First-principles data

Formula & Space group & Case & Functional & Binding energy Eb of one inserted Li atom [eV] & Voltage for inserting one lithium atom [V] & V(host + one Li atom) − V(host) [Å^3] & Change in total cell magnetisation on addition of one lithium atom [μB] \\
\hline
CuAg2BaTe3 & C2/m & interstitial Li (Li_i) & DFT (r2SCAN) & 0.88 & 0.88 & 13.8 & 0.00 \\